{"formula": "triclinic Cd3Li2GeTe3Se2S", "sg": "P1", "case": "bands: hse06, direction: fastest, kelvin: 300, field: 100, length: 50", "xc": "ensemble Monte Carlo (on r²SCAN's valleys corrected by HSE06)", "electron mobility along the field by Monte Carlo [cm²/(V s)]": 170}
{"formula": "BeGeSe3", "sg": "Cc", "case": "bands: hse06, direction: fastest, kelvin: 300, field: 100, length: 50", "xc": "ensemble Monte Carlo (on r²SCAN's valleys corrected by HSE06)", "remark": "with couplings borrowed from higher states", "electron mobility along the field by Monte Carlo [cm²/(V s)]": 360}